Computed values

* clean NiSi(010) (Pnma setting, b the shortest axis), O atom (in C2F3O; bonded to C, and to Si of the surface) of reacted CF3COOH (split into OH (on Si) and C2F3O (on Ni and Si)), at a coverage of 0.89/nm²: PBEsol ΔSCF on r²SCAN+rVV10 geometries (remark: its lab check passed, but had no case like this; the thin slab distorts; the surface is metastable, as it has a lower form; other products may be lower) O 1s core-electron binding energy (CEBE) from EF on a scale anchored to one measured line 531.46 eV
* pristine am-InGaZnO4 surface, O atom (bonded to H and O, and to Zn of the surface; donating an H bond to O) of intact adsorbed H2O2, at a coverage of 0.86/nm²: PBEsol ΔSCF on r²SCAN+rVV10 geometries (remark: its lab check passed, but had no case like this; one small patch, and a learned potential made the glass; at best metastable, as a reacted form is lower; less sure, as electrons probably drifted into a level that the hole pulls down) BE(O 1s) relative to E_vac of the surface prior to adsorption (single-line experimental calibration) 539.44 eV, O 1s binding energy shift relative to the substrate peak 3.35 eV
* hydroxylated monoclinic HfO2(-111), with 2.3 terminal OH and 2.3 bridging OH per nm², surface O atom (bonded to 2 H and Hf; donating an H bond to O; 0.2 Å above the adsorbate-free surface's top heavy atom) beside intact adsorbed W(CO)6, coverage 0.76 per nm²: HSE06 ΔSCF on r²SCAN+rVV10 geometries (remark: its lab check passed, but had no case like this; a bond of the surface opens) BE(O 1s) relative to E_vac of the surface prior to adsorption (single-line experimental calibration) 539.56 eV, O 1s binding energy shift relative to the substrate peak 4.36 eV
* (101) surface of α-cristobalite SiO2 with a single-silanol density of 4.9 nm⁻², surface O atom (bonded to H and Si, and to Zr of the adsorbate; level with the adsorbate-free surface's top heavy atom) beside the adsorbed product of the step O-Zr(NMe2)3* + H2O → O-Zr(NMe2)2(OH)* + HNMe2 (earlier: Zr(NMe2)4 binds at O-H and loses NMe2 as HNMe2), at a coverage of 0.61/nm²: r²SCAN ΔSCF on r²SCAN+rVV10 geometries (remark: its lab check passed, but had no case like this; the product may have lower forms) BE(O 1s) relative to E_vac of the surface prior to adsorption (single-line experimental calibration) 539.27 eV, O 1s binding energy shift relative to the substrate peak 1.30 eV, O 1s core-level shift excluding final-state screening, relative to the same line of the substrate 1.10 eV, relaxation contribution to the O 1s chemical shift with respect to the substrate peak 0.20 eV
* adsorbate-free Ir (111) facet, O atom (bonded to 3 Ir of the surface) of reacted O3 (split into O2 (on Ir) and O (on Ir)), at a coverage of 0.98/nm²: RPBE ΔSCF on r²SCAN+rVV10 geometries (remark: other products may be lower) O 1s core-electron binding energy (CEBE) from EF on a scale anchored to one measured line 530.29 eV
* bare α-Al2O3(0001), surface O atom (bonded to 3 Al, and to Si of the adsorbate; 0.1 Å below the adsorbate-free surface's top heavy atom) beside reacted SiH2Cl2 (split into SiH2 (on O) and 2 × Cl (on Al)), coverage 0.73 per nm²: PBEsol ΔSCF on r²SCAN+rVV10 geometries (remark: its lab check passed, but had no case like this; other products may be lower) BE(O 1s) relative to E_vac of the surface prior to adsorption (single-line experimental calibration) 536.78 eV, O 1s binding energy shift relative to the substrate peak 1.31 eV
* AlN(0001) slab with a mixed top termination of 75% Al–OH and 25% Al–H2O, surface O atom (bonded to 2 H and Al; donating an H bond to Cl, donating an H bond to O; level with the adsorbate-free surface's top heavy atom) beside intact adsorbed HfCl4, at a coverage of 1.00/nm²: PBEsol ΔSCF on r²SCAN+rVV10 geometries (remark: its lab check passed, but had no case like this; the slab has an unscreened polarization field; the surface is metastable, as it has a lower form; the slab's own field lowers the top's lines by roughly 0.55 eV against the substrate's; at best metastable, as a reacted form is lower; a bond of the surface opens) BE(O 1s) relative to E_vac of the surface prior to adsorption (single-line experimental calibration) 537.63 eV
* clean MgO(100), surface O atom (bonded to 5 Mg, and to Si of the adsorbate; 0.2 Å above the adsorbate-free surface's top heavy atom) beside intact adsorbed SiH3(NiPr2), at a coverage of 0.71/nm²: r²SCAN ΔSCF on r²SCAN+rVV10 geometries (remark: its lab check passed, but had no case like this) BE(O 1s) relative to E_vac of the surface prior to adsorption (single-line experimental calibration) 535.25 eV, O 1s binding energy shift relative to the substrate peak 1.38 eV, O 1s core-level shift excluding final-state screening, relative to the same line of the substrate 1.46 eV, relaxation contribution to the O 1s chemical shift with respect to the substrate peak -0.08 eV